Calculated properties

tetragonal K2CuAuBr6 (space group I4/mmm, tetragonal) / r²SCAN+SOC / spin splitting of the valence band: 0.00 meV / spin-splitting coefficient α_VB: 0.00 eV Å / spin-orbit-induced spin splitting in the conduction band: 0.00 meV / coefficient α of the linear-in-k spin splitting in the conduction band: 0.00 eV Å
C12H13BrO3 (space group P21) / r²SCAN+SOC / spin splitting of the valence band: 10 meV / spin-splitting coefficient α_VB: 0.13 eV Å / spin-orbit-induced spin splitting in the conduction band: 1 meV
monoclinic CsCeS3 (space group C2/m, monoclinic) / r²SCAN+SOC / spin splitting of the valence band: 0.00 meV / spin-splitting coefficient α_VB: 0.00 eV Å / spin-orbit-induced spin splitting in the conduction band: 0.00 meV / coefficient α of the linear-in-k spin splitting in the conduction band: 0.00 eV Å
LiHfSbS4 (space group Imma) / r²SCAN+SOC / spin splitting of the valence band: 0.00 meV / spin-splitting coefficient α_VB: 0.00 eV Å / spin-orbit-induced spin splitting in the conduction band: 0.00 meV / coefficient α of the linear-in-k spin splitting in the conduction band: 0.00 eV Å
LiMg(SO4)F (space group P-1) / r²SCAN+SOC / spin splitting of the valence band: 0.00 meV / spin-splitting coefficient α_VB: 0.00 eV Å / spin-orbit-induced spin splitting in the conduction band: 0.00 meV / coefficient α of the linear-in-k spin splitting in the conduction band: 0.00 eV Å
rhombohedral Pb3MgCl8 (space group R-3m, rhombohedral) / r²SCAN+SOC / spin splitting of the valence band: 0.00 meV / spin-splitting coefficient α_VB: 0.00 eV Å / spin-orbit-induced spin splitting in the conduction band: 0.00 meV / coefficient α of the linear-in-k spin splitting in the conduction band: 0.00 eV Å
trigonal Cs2NaCoH6 (space group P-3m1, trigonal) / r²SCAN+SOC / spin splitting of the valence band: 0.00 meV / spin-splitting coefficient α_VB: 0.00 eV Å / spin-orbit-induced spin splitting in the conduction band: 0.00 meV / coefficient α of the linear-in-k spin splitting in the conduction band: 0.00 eV Å
Cs2Au2SnS4 (space group Fddd) / r²SCAN+SOC / spin splitting of the valence band: 0.00 meV / spin-splitting coefficient α_VB: 0.00 eV Å / spin-orbit-induced spin splitting in the conduction band: 0.00 meV / coefficient α of the linear-in-k spin splitting in the conduction band: 0.00 eV Å
Na2LiScCl6 (space group R3) / r²SCAN+SOC / spin splitting of the valence band: 0.00 meV / spin-orbit-induced spin splitting in the conduction band: 0.00 meV
perovskite-type CdGeO3 / r²SCAN+SOC / spin splitting of the valence band: 0.00 meV / spin-splitting coefficient α_VB: 0.00 eV Å / spin-orbit-induced spin splitting in the conduction band: 0.00 meV / coefficient α of the linear-in-k spin splitting in the conduction band: 0.00 eV Å
cubic Li3PSe4 (space group P-43m, cubic) / r²SCAN+SOC / spin splitting of the valence band: 0.00 meV / spin-splitting coefficient α_VB: 0.06 eV Å / spin-orbit-induced spin splitting in the conduction band: 0.00 meV
monoclinic LiBaAlF6 (space group P21/c, monoclinic) / r²SCAN+SOC / spin splitting of the valence band: 0.00 meV / spin-splitting coefficient α_VB: 0.00 eV Å / spin-orbit-induced spin splitting in the conduction band: 0.00 meV / coefficient α of the linear-in-k spin splitting in the conduction band: 0.00 eV Å
cotunnite-type CaH2 / r²SCAN+SOC / spin splitting of the valence band: 0.00 meV / spin-splitting coefficient α_VB: 0.00 eV Å / spin-orbit-induced spin splitting in the conduction band: 0.00 meV / coefficient α of the linear-in-k spin splitting in the conduction band: 0.00 eV Å
tetragonal BiAl2Se4 (space group P4/nnc, tetragonal) / r²SCAN+SOC / spin splitting of the valence band: 0.00 meV / spin-splitting coefficient α_VB: 0.00 eV Å / spin-orbit-induced spin splitting in the conduction band: 0.00 meV / coefficient α of the linear-in-k spin splitting in the conduction band: 0.00 eV Å
orthorhombic LiBi3O4Cl2 (space group Amm2, orthorhombic) / r²SCAN+SOC / spin splitting of the valence band: 13 meV / spin-orbit-induced spin splitting in the conduction band: 180 meV / coefficient α of the linear-in-k spin splitting in the conduction band: 1.3 eV Å
cubic Cs2NaSbBr6 (space group Fm-3m, cubic) / r²SCAN+SOC / spin splitting of the valence band: 0.00 meV / spin-splitting coefficient α_VB: 0.00 eV Å / spin-orbit-induced spin splitting in the conduction band: 0.00 meV / coefficient α of the linear-in-k spin splitting in the conduction band: 0.00 eV Å
monoclinic CdS6I2 (space group C2/m, monoclinic) / r²SCAN+SOC / spin splitting of the valence band: 0.00 meV / spin-splitting coefficient α_VB: 0.00 eV Å / spin-orbit-induced spin splitting in the conduction band: 0.00 meV / coefficient α of the linear-in-k spin splitting in the conduction band: 0.00 eV Å
monoclinic In4P6N12S (space group Cm, monoclinic) / r²SCAN+SOC / spin splitting of the valence band: 3 meV / spin-orbit-induced spin splitting in the conduction band: 0.00 meV
orthorhombic Sr3CrN4 (space group Pbca, orthorhombic) / r²SCAN+SOC / spin splitting of the valence band: 0.00 meV / spin-splitting coefficient α_VB: 0.00 eV Å / spin-orbit-induced spin splitting in the conduction band: 0.00 meV / coefficient α of the linear-in-k spin splitting in the conduction band: 0.00 eV Å
Ba3Al2(PO4)4 (space group P-1) / r²SCAN+SOC / spin splitting of the valence band: 0.00 meV / spin-splitting coefficient α_VB: 0.00 eV Å / spin-orbit-induced spin splitting in the conduction band: 0.00 meV / coefficient α of the linear-in-k spin splitting in the conduction band: 0.00 eV Å
monoclinic CsICl4 (space group C2/c, monoclinic) / r²SCAN+SOC / spin splitting of the valence band: 0.00 meV / spin-splitting coefficient α_VB: 0.00 eV Å / spin-orbit-induced spin splitting in the conduction band: 0.00 meV / coefficient α of the linear-in-k spin splitting in the conduction band: 0.00 eV Å
monoclinic NaInP2O7 (space group P21/c, monoclinic) / r²SCAN+SOC / spin splitting of the valence band: 0.00 meV / spin-splitting coefficient α_VB: 0.00 eV Å / spin-orbit-induced spin splitting in the conduction band: 0.00 meV / coefficient α of the linear-in-k spin splitting in the conduction band: 0.00 eV Å
rhombohedral BaPtF6 (space group R-3m, rhombohedral) / r²SCAN+SOC / spin splitting of the valence band: 0.00 meV / spin-splitting coefficient α_VB: 0.00 eV Å / spin-orbit-induced spin splitting in the conduction band: 0.00 meV / coefficient α of the linear-in-k spin splitting in the conduction band: 0.00 eV Å
NaCaInBr6 (space group P-31c) / r²SCAN+SOC / spin splitting of the valence band: 0.00 meV / spin-splitting coefficient α_VB: 0.00 eV Å / spin-orbit-induced spin splitting in the conduction band: 0.00 meV / coefficient α of the linear-in-k spin splitting in the conduction band: 0.00 eV Å
RbKCu4P2 (space group I-4m2) / r²SCAN+SOC / spin splitting of the valence band: 0.00 meV / spin-orbit-induced spin splitting in the conduction band: 0.00 meV
monoclinic InPaBr6 (space group C2/m, monoclinic) / r²SCAN+SOC / spin splitting of the valence band: 0.00 meV / spin-splitting coefficient α_VB: 0.00 eV Å / spin-orbit-induced spin splitting in the conduction band: 0.00 meV / coefficient α of the linear-in-k spin splitting in the conduction band: 0.00 eV Å
orthorhombic CsRbAs2P (space group Fmmm, orthorhombic) / r²SCAN+SOC / spin splitting of the valence band: 0.00 meV / spin-splitting coefficient α_VB: 0.00 eV Å / spin-orbit-induced spin splitting in the conduction band: 0.00 meV / coefficient α of the linear-in-k spin splitting in the conduction band: 0.00 eV Å
monoclinic K3Na2TcO6 (space group C2/m, monoclinic) / r²SCAN+SOC / spin splitting of the valence band: 0.00 meV / spin-splitting coefficient α_VB: 0.00 eV Å / spin-orbit-induced spin splitting in the conduction band: 0.00 meV / coefficient α of the linear-in-k spin splitting in the conduction band: 0.00 eV Å
MgHg4S5 (space group P3m1) / r²SCAN+SOC / spin splitting of the valence band: 17 meV / spin-splitting coefficient α_VB: 0.84 eV Å / spin-orbit-induced spin splitting in the conduction band: 0.00 meV / coefficient α of the linear-in-k spin splitting in the conduction band: 0.48 eV Å
triclinic C9H9ClN2O2 (space group P-1, triclinic) / r²SCAN+SOC / spin splitting of the valence band: 0.00 meV / spin-splitting coefficient α_VB: 0.00 eV Å / spin-orbit-induced spin splitting in the conduction band: 0.00 meV / coefficient α of the linear-in-k spin splitting in the conduction band: 0.00 eV Å
P2O5 (space group Fdd2) / r²SCAN+SOC / spin splitting of the valence band: 0.00 meV / spin-orbit-induced spin splitting in the conduction band: 0.00 meV
C14H8N4S6 (space group P-1) / r²SCAN+SOC / spin splitting of the valence band: 0.00 meV / spin-splitting coefficient α_VB: 0.00 eV Å / spin-orbit-induced spin splitting in the conduction band: 0.00 meV / coefficient α of the linear-in-k spin splitting in the conduction band: 0.00 eV Å